Calculated properties

Calculations on the gas-phase dissociative electron attachment e⁻ + SiMe3(NiPr2) → SiMe3⁻ + NiPr2 with r2SCAN-D4//ωB97X-D3(BJ) (remark: not checked against measurements) yield a thermodynamic threshold energy at 0 K of 2.86 eV.
Calculations on dissociative electron attachment to gas-phase SbHBr2 yielding H⁻ and SbBr2 with ωB97M-V//ωB97X-D3(BJ) (remark: not checked against measurements) yield a thermodynamic threshold energy at 0 K of 1.78 eV.
With B2GP-PLYP-D3(BJ)//ωB97X-D3(BJ), we obtain for the gas-phase dissociative electron attachment e⁻ + AsH2(SH) → AsH(SH)⁻ + H (remark: not checked against measurements) a thermodynamic threshold energy at 0 K of 1.49 eV.
Calculations on dissociative attachment of an electron to an isolated Bi(NH2) molecule yielding NH2⁻ and atomic Bi with B2GP-PLYP-D3(BJ)//ωB97X-D3(BJ) (remark: not checked against measurements) yield a thermodynamic threshold energy at 0 K of 1.38 eV.
Calculations on the gas-phase EI fragmentation NbI2 + e⁻ → [NbI]⁺ + I + 2e⁻ with PBE0-D3(BJ)//ωB97X-D3(BJ) (remark: not checked against measurements; includes a large, rough spin-orbit shift) yield a thermodynamic threshold energy at 0 K of 10.56 eV.
With CCSD(T)//ωB97X-D3(BJ), we obtain for the gas-phase dissociative ionization e⁻ + HfCl(NH2)3 → Hf(NH2)3⁺ + Cl + 2 e⁻ (remark: not checked against measurements) a thermodynamic threshold energy at 0 K of 11.33 eV.
With PBE0-D3(BJ)//ωB97X-D3(BJ), we obtain for the gas-phase dissociative ionization e⁻ + Sn(SMe)4 → Sn(SMe)3⁺ + SMe + 2 e⁻ (remark: not checked against measurements) a thermodynamic threshold energy at 0 K of 9.26 eV.
With ωB97M-V//ωB97X-D3(BJ), we obtain for the electron-induced loss of a singly charged hydrogen cation from gas-phase RuH2(PF3)2 leaving neutral RuH(PF3)2 and 2 free electrons (remark: not checked against measurements) a thermodynamic threshold energy at 0 K of 16.45 eV.
Calculations on the gas-phase dissociative ionization e⁻ + Ru(CO)4(PMe3) → Ru(CO)4⁺ + PMe3 + 2 e⁻ with ωB97M-V//ωB97X-D3(BJ) (remark: not checked against measurements; far from the other functionals) yield a thermodynamic threshold energy at 0 K of 9.02 eV.
With B2GP-PLYP-D3(BJ)//ωB97X-D3(BJ), we obtain for the gas-phase dissociative ionization e⁻ + ZrCl4(NCMe) → ZrCl3(NCMe)⁺ + Cl + 2 e⁻ (NCMe: acetonitrile) (remark: not checked against measurements) a thermodynamic threshold energy at 0 K of 10.56 eV.
Calculations on the electron-induced heterolytic dissociation SbH2(SiH3) → SbH2⁻ + SiH3⁺ in the gas phase with r2SCAN-D4//ωB97X-D3(BJ) (remark: not checked against measurements) yield a thermodynamic threshold energy at 0 K of 9.37 eV.
Calculations on the gas-phase EI fragmentation WOBr2 + e⁻ → [WBr2]⁺ + O + 2e⁻ with r2SCAN-D4//ωB97X-D3(BJ) (remark: not checked against measurements; a ground state's spin is unsure) yield a thermodynamic threshold energy at 0 K of 15.58 eV.
With r2SCAN-D4//ωB97X-D3(BJ), we obtain for the gas-phase dissociative ionization e⁻ + BMe3(NCMe) → BMe3 + MeCN⁺ + 2 e⁻ (NCMe: acetonitrile) (remark: not checked against measurements) a thermodynamic threshold energy at 0 K of 11.86 eV.
With ωB97M-V//ωB97X-D3(BJ), we obtain for dissociative electron attachment to gas-phase MnO3 yielding O⁻ and MnO2 (remark: not checked against measurements; unsure, as CCSD(T) disagrees; the double hybrid and the other functionals disagree) a thermodynamic threshold energy at 0 K of 2.01 eV.
Calculations on the gas-phase dissociative ionization e⁻ + SiMe(SH) → SiMe + SH⁺ + 2 e⁻ with ωB97M-V//ωB97X-D3(BJ) (remark: not checked against measurements) yield a thermodynamic threshold energy at 0 K of 14.24 eV.
With r2SCAN-D4//ωB97X-D3(BJ), we obtain for the electron-induced loss of a singly charged fluorine cation from gas-phase PtOF leaving neutral PtO and 2 free electrons (remark: not checked against measurements; a ground state's spin is unsure) a thermodynamic threshold energy at 0 K of 21.43 eV.